compound, space group, case, theory, remark, result
trigonal Sn2As2Te5, P-3m1, -, r2SCAN+rVV10, has imaginary modes, min. phonon freq. (imag. as negative) -55 cm-1
orthorhombic Ti2CaO5, Pbam, -, r2SCAN meta-GGA, -, static ε_r 28.4
ZnGaAlTe4, I-4, at 300 K, r2SCAN+rVV10, -, "lattice thermal conductivity (κ_l) along [100] 5.3 W/(m·K); κ_L,b 5.3 W/(m·K); LTC along the c-axis 6.0 W/(m·K)"
monoclinic ZnMgSe2, Cm, n-type carriers, r2SCAN+SOC, -, peak relaxation-time-normalized power factor at 300 K 1.7 ×10¹⁰ W/(m K² s); peak relaxation-time-normalized power factor at 600 K 4.7 ×10¹⁰ W/(m K² s); peak relaxation-time-normalized power factor at 900 K 8.3 ×10¹⁰ W/(m K² s)